Computed values

ZnAlInO4 in Imma | r2SCAN | electron effective mass 0.28 m₀
Cu2In2STe3 in C2 | mBEEF | electron effective mass 0.06 m₀